DFT results

I-42d CuAlS2(101) on R-3m BaTiF6(11-20) by r2SCAN+rVV10 with HSE06 band edges → valence offset (film less substrate) 5.36 eV, conduction offset (film less substrate) 1.86 eV